Simulation summary

Crystal	Space group	System	Theory	Remark	Result
amorphous SiO2	-	one HCl molecule, at one cell's lowest site, centred 3.21 Å from the nearest atom of the undisturbed glass, closest contact H to O 2.01 Å, at rest	r²SCAN+rVV10	a learned potential made the glass	harmonic wavenumber of the guest with the glass held still (highest mode) 2760 cm-1; harmonic wavenumber of the guest with the glass held still (2nd highest mode) 410 cm-1; harmonic wavenumber of the guest with the glass held still (3rd highest mode) 330 cm-1; harmonic wavenumber of the guest with the glass held still (4th highest mode) 90 cm-1; harmonic wavenumber of the guest with the glass held still (5th highest mode) 80 cm-1; harmonic wavenumber of the guest with the glass held still (6th highest mode) 50 cm-1
elementary step cyclo[C(CH2CH3)CH2CH2CH2CH2]* → cyclo[C(CH2CH3)CH2CH2CH2CH]* + H* on the Al/Ni-terminated NiAl(110) surface	-	-	optB88-vdW//rev-vdW-DF2	not checked against measurements	reaction energy (each species adsorbed separately) -0.34 eV
(-111)-oriented monoclinic HfO2 with a bare surface	-	band of the skeletal bend at Hf bonded to three Cl and two O (mixed with the antisymmetric Hf-O stretch of O bonded to three Hf; skeletal bend at Hf bonded to Cl and six O; the higher in wavenumber of 2 such; one mode per cell) at the reacting site after the step HfCl4 → HfCl3* + Cl*, A_cell = 1.3 nm²	rev-vdW-DF2	such values missed their lab check in r2SCAN+rVV10; the product may have lower forms; less sure, as it couples to atoms that were held	harmonic wavenumber 528 cm-1
gas-phase NbI5 + Si2H6 silylation product complex before separation into Nb(SiH3)I4 and SiH3I	-	singlet spin state	ωB97X-D3(BJ)	-	Nb-I distance (bond that the reaction breaks) 4.04 Å; Nb-I Mayer bond order (bond that the reaction breaks) 0.06; Si-Si distance (bond that the reaction breaks) 4.33 Å; Si-Si Mayer bond order (bond that the reaction breaks) 0.00; Nb-Si distance (bond that the reaction forms) 2.45 Å; Nb-Si Mayer bond order (bond that the reaction forms) 1.03
individual Na atom on a free-standing 1H-MoS2 membrane with a defect cut from its upper face by removing one Mo and three S atoms bonded to it	-	deposited from above, final relaxed position, 77 atoms in the periodic sheet	HSE06+rVV10 on r²SCAN+rVV10 geometries	-	highest filled level relative to the vacuum (on the atom's side) -5.43 eV; lowest empty level relative to the vacuum (on the atom's side) -4.46 eV
reaction Cu(acac)2* → Cu(CH3C(O)CHC(CH2)O)(acac)* + H* on Al-terminated θ-CuAl2(001) precovered with 21.9 Cu per nm²	-	1.83 nm² cell, acac: acetylacetonate	harmonic transition-state theory on optB88-vdW//rev-vdW-DF2	the same calculation in rev-vdW-DF2 missed its lab check on clean surfaces' barriers; counts from the reactant's rearranged layer; the top may be too high, as its layer is in a higher form than the reactant's; the layer is metastable; may be too fast, as any rise to the separated fragments isn't counted	log10 of the reaction probability per collision from the gas (300 °C) 0.0
reaction intermediate of MoOCl4 + AlH3 → MoH(O)Cl3 + AlH2Cl (ligand exchange, gas phase)	-	singlet spin state, old bonds retained alongside the new	ωB97X-V	-	Mo-Al distance (additional bond between the two reactants) 3.18 Å; Mo-Al Mayer bond order (additional bond between the two reactants) 0.20; total Hirshfeld charge on the first reactant's atoms -0.03 e
Ge (germanium)	Fd-3m, cubic	interstitial K atom at an intrinsic stacking fault (ISF) on (111), in the q = +1 charge state	HSE06 on r²SCAN geometries (VASP)	not checked against measurements	segregation energy (on the lowest site in the fault, negative if bound) -1.258 eV
gas-phase reaction Fe(acac)2 + H2O → Fe(OH)(acac) + Hacac	-	acac: acetylacetonato	r²SCAN-D4//PBE0-D3(BJ)	not checked against measurements	reaction enthalpy at 298 K 107.8 kJ/mol
anatase TiO2 supercell of 8 formula units with 1 Ti replaced by Y and 1 Li added interstitially	-	lowest-energy configuration found, zero stress, space group P1	r²SCAN+rVV10	not checked against measurements; functionals give different space groups	share of O in the valence band edge 0.94; share of Ti in the valence band edge 0.06; share of Ti in the conduction band edge 0.97
sapphire (alumina)	-	complex formed by a H interstitial defect and N at the O position (H_i–N_O), charge 0, C1 symmetry, local vibrational mode: the highest of 3, mainly a stretch of N-H	DFT (r2SCAN)	-	isotope shift of the harmonic wavenumber (D in place of the defect's H) -917.6 cm-1; harmonic H/D wavenumber ratio (D in place of the defect's H) 1.372; isotope shift of the harmonic wavenumber (¹⁵N in place of ¹⁴N at the defect's N) -6.8 cm-1
gaseous ZnMe(vinyl)	-	name: methyl(vinyl)zinc	ωB97M-V without VV10//ωB97X-D3(BJ)	not checked against measurements	mean static electronic polarizability 9.54 Å³
wet-chemical oxidation of the Si-H bond in SiF3-H with aqueous PAA (peracetic acid)	-	stepwise oxidation mechanism, 3 additional explicit waters, etchant concentration 1 mol/L	ωB97M-V/C-PCM//B3LYP-D4	this method missed its lab check; probably too high, as this functional overestimates saddles with a long O-O bond	Gibbs energy of the second transition state relative to the separated reactants (H-O forms, Si-H breaks, O-O breaks and H transfer, 25 °C) 85.4 kJ/mol
AlF3 adsorbed on the Rh (111) facet	-	-	rev-vdW-DF2	-	shortest bond from adsorbate Al to surface Rh 2.55 Å; shortest bond from adsorbate F to surface Rh 2.31 Å; longest Al-F bond length within the adsorbate 1.73 Å
Zr-doped rutile TiO2 (1 Zr replacing Ti in 8 formula units)	-	0% biaxially strained (110) layer, C2/m symmetry, axes in the ideal rutile setting, a ≤ b	DFT-PBEsol	the same calculation in r2SCAN+rVV10 missed its lab check; for one orientation of the dopants; r2SCAN+rVV10 missed a lab check of how strain shifts anatase's soft mode; undoped rutile TiO2 comes out much too soft	soft-mode frequency along a 36 cm-1; soft-mode frequency along b 36 cm-1; soft-mode frequency along c 70 cm-1; soft-mode share of the ionic permittivity along a 0.12; soft-mode share of the ionic permittivity along b 0.12; soft-mode share of the ionic permittivity along c 0.64
gas-phase reaction Ti(MeCp)(NMe2)3 → Ti(MeCp)H(NMe2)2 + MeN=CH2	-	-	transition-state theory on CCSD(T)//PBE0-D3(BJ)	not checked against measurements	log10 of the high-pressure rate constant in s⁻¹ (200 °C) -11.4; log10 of the high-pressure rate constant in s⁻¹ (300 °C) -7.3; log10 of the high-pressure rate constant in s⁻¹ (400 °C) -4.3
the aqueous reaction SiH(OH)(CH3)(SiH3) + H2O2 → Si(OH)2(CH3)(SiH3) + H2O	-	undissociated molecules at 1 mol/L in pure water, no explicit solvent	PBE0-D3(BJ)/SMD//B3LYP-D4	checked against only a few measurements	Gibbs energy of reaction at 25 °C -434.5 kJ/mol
ZrO2 with the monoclinic P21/c structure and dual cation substitution by In (6.25%) and Ta (6.25%)	-	0 GPa, Zr28In2Ta2O64 quasirandom supercell, single configuration	HSE06 on r²SCAN+rVV10 geometries	not checked against measurements	highest filled level relative to the polar Pca21 phase's (aligned at the anions) -0.01 eV; lowest empty level relative to the polar Pca21 phase's (aligned at the anions) -0.20 eV
the reaction SiCl2I* → SiCl2* + I* on Si-terminated PtSi(011) (axes b < a < c)	-	-	RPBE//rev-vdW-DF2	-	activation barrier from the adsorbed reactant 0.48 eV
two-atom system of uncharged Co and Ag in free space	-	lowest-energy state found, with respect to the isolated atoms	scalar-relativistic CCSD(T)	not checked against measurements	interaction energy (0.7 Å apart) 577.1 eV; interaction energy (0.8 Å apart) 338.9 eV; interaction energy (0.9 Å apart) 209.2 eV; interaction energy (1 Å apart) 133.2 eV; interaction energy (1.2 Å apart) 54.87 eV; interaction energy (1.4 Å apart) 22.65 eV
amorphous InGaZnO4	-	O atom (bonded to 2 In and 2 Zn; 3.73 Å from the defect) at an O vacancy (charge +2; the missing O was bonded to 1 In, 1 Ga and 2 Zn; nearest metals Ga at 2.0 Å, Zn at 2.1 Å, Zn at 2.2 Å, In at 2.4 Å and Ga at 3.5 Å)	DFT (r2SCAN)	such values missed their lab check; a learned potential made the glass	quadrupole coupling C_Q of ¹⁷O -2.12 MHz; field-gradient asymmetry η 0.48
Zr2Si (dizirconium silicide)	I4/mcm, tetragonal	0.2 atomic percent excess zirconium	PBEsol + dilute-defect thermodynamics	the same calculation in r2SCAN missed its lab check on diffusion in compounds	effective activation energy at 300 °C of diffusion by the Si vacancy, formation plus migration (along c) 2.03 eV; effective activation energy at 300 °C of diffusion by the Zr vacancy, formation plus migration (along c) 6.53 eV; effective activation energy at 300 °C of diffusion by the Zr antisite-vacancy pair, formation plus migration (along c) 2.09 eV; effective activation energy at 300 °C of diffusion by the divacancy, formation plus migration (along c) 5.55 eV; effective activation energy at 300 °C of diffusion by the Si interstitial, formation plus migration (along c) 6.36 eV; effective activation energy at 300 °C of diffusion by the Zr interstitial, formation plus migration (along c) 5.39 eV
Ti5Si3 (pentatitanium trisilicide)	P63/mcm, hexagonal	0.2 atomic percent excess silicon	PBEsol + dilute-defect thermodynamics	the same calculation in r2SCAN missed its lab check on diffusion in compounds	effective activation energy at 300 °C of diffusion by the Ti vacancy, formation plus migration (in the basal plane) 5.03 eV; effective activation energy at 300 °C of diffusion by the divacancy, formation plus migration (in the basal plane) 6.87 eV
In-Zn-O in the amorphous phase (In:Zn at. ratio 1:3)	-	In atom (bonded to 5 O; to 6 O without the defect; 3.61 Å from the defect) at an O vacancy holding one H (charge -1; as H on metal; the missing O was bonded to 1 In and 3 Zn; nearest metals Zn at 1.5 Å, Zn at 2.0 Å, Zn at 2.1 Å, In at 2.1 Å and In at 3.5 Å)	DFT (r2SCAN)	not checked against measurements; a learned potential made the glass; it may ionize in a larger cell; metals trap two of the electrons, and in HSE06 such forms are almost never as stable as charge +1; without the cell's charged background, about 0.2 eV higher per unit of positive charge; with the core hole its sign may differ	initial-state In 1s binding-energy shift (relative to its element's mean in the defect-free film) -0.29 eV; initial-state In 1s binding-energy shift (relative to the same atom without the defect) 0.10 eV